Simulation summary

| formula | theory | remark | adatom–surface atom exchange barrier, E_ex [eV] |
|---|---|---|---|
| single Ru adatom on Cu(100) with Co in a quarter of its top layer | PBEsol | not checked against measurements; a lower route may have been missed; the added element's arrangement is assumed | 0.597 |